DFT results

r2SCAN+D3(BJ) predicts that Hf2O3 (hafnium sesquioxide) (C2/m) has an E_f of -3.06 eV per atom.
r²SCAN predicts that LaFe3O4 (Pm-3n) has an E_f of -1.81 eV per atom.
r²SCAN gives Ti3Co4Cu (R-3m) an E_f of -0.24 eV per atom.
mBEEF gives TiTaAl (P63/mmc) an E_f of -0.32 eV per atom.
r2SCAN-L predicts that Ru2CoPt4Cu (P4/mmm) (remark: doubtful: it includes the strain energy of another functional's geometry) has an E_f of 0.08 eV per atom.
TPSS predicts that PdCu5Sn2 (Pmm2) (remark: doubtful: it includes the strain energy of another functional's geometry) has an E_f of -0.14 eV per atom.
r²SCAN predicts that Hf2Ir2CoNiAl2 (P-4m2) has an E_f of -0.90 eV per atom.
LDA predicts that KHSeO3 (potassium hydrogen selenite) (P-1) has an E_f of -1.38 eV per atom. Experiment gives KHSeO3 (phase not stated) a formation enthalpy of -773.49 kJ/mol, or -1.3361 eV/atom (polycrystal, 298.15 K, solution calorimetry).
r2SCAN+rVV10 predicts that BiSbTe3 (R3m) (remark: doubtful: it includes the strain energy of another functional's geometry) has an E_f of -0.20 eV per atom.
r²SCAN predicts that CsY2TlS4 (P-6m2) has an E_f of -1.95 eV per atom.
PET-OMAD-S (machine-learned potential) predicts that TiMoCN (P4/mmm) has an E_f of -0.76 eV per atom.
PET-MAD-S 1.6 (machine-learned potential) predicts that SrAuSeF (P4/nmm) has an E_f of -2.13 eV per atom.
PBEsol gives GdNiP2 (P4/nmm) an E_f of -1.08 eV per atom.
WC predicts that ordered MgZr0.5Ti0.5Pd2Bi2 (I-4) (remark: doubtful: it includes the strain energy of another functional's geometry) has an E_f of -0.50 eV per atom.
PBEsol gives infinite-layer SrCuO2 an E_f of -1.76 eV per atom.
PET-OMAD-S (machine-learned potential) gives Sc3ZrIr2Rh2 (P4mm) an E_f of -0.96 eV per atom.
MS0 gives RuCo4Ir3 (Pmmm) (remark: doubtful: it includes the strain energy of another functional's geometry) an E_f of 0.03 eV per atom.
PET-OMat-S (machine-learned potential) predicts that CaScMg4Cu4 (P-1) has an E_f of -0.07 eV per atom.
BEEF-vdW gives BaNb3O8 (C2/m) an E_f of -2.78 eV per atom.
r²SCAN gives RuCoPbO6 (P312) an E_f of -1.14 eV per atom.
PBEsol gives BiNb2Te3 (P-3m1) (remark: doubtful: it includes the strain energy of another functional's geometry) an E_f of 0.01 eV per atom.
PBEsol predicts that PdNi12Ag3 (P4/mmm) has an E_f of 0.18 eV per atom.
PET-OMat-S (machine-learned potential) predicts that 2H-VTe2 (P63/mmc) (remark: doubtful: it includes the strain energy of another functional's geometry) has an E_f of -0.31 eV per atom.
r²SCAN predicts that Zr4HfCrN6 (C2/m) has an E_f of -1.48 eV per atom.